Computed values

NaZr2AsTe2 (R-3m) / r2SCAN / cell volume per atom: 25.3 Å³/atom
K2GaBiO4 (P2/m) / PBEsol / cell volume per atom: 14.7 Å³/atom
K4Cu4SeS3 (Imm2), biaxially strained by -2.4% in the (010) plane / PET-OMAD-S+D3(BJ) (machine-learned potential) / cell volume per atom: 19.7 Å³/atom
TiRuFeGe (F-43m) / HSE06 / cell volume per atom: 12.8 Å³/atom
Zr2TaNbO8F2 (P2), biaxially strained by +2.25% in the (001) plane / PBEsol / cell volume per atom: 13.5 Å³/atom
VAg (Pmma) / vdW-DF / cell volume per atom: 16.3 Å³/atom
CaAsN (P2_1/m) / SCAN+rVV10 / cell volume per atom: 18.2 Å³/atom
ordered HgS0.4Se0.6 (Imm2) / r2SCAN / cell volume per atom: 28.1 Å³/atom
WPt3 (Pm-3m) / HISS / cell volume per atom: 15.0 Å³/atom
ScGaSb2Te6 (R3m) / rVV10 / cell volume per atom: 31.9 Å³/atom
Zn4GaSn (Pmmm) / PBEsol / cell volume per atom: 17.0 Å³/atom
Y2La2ON3 (Pm) / SevenNet-l3i5 (machine-learned potential) / cell volume per atom: 16.3 Å³/atom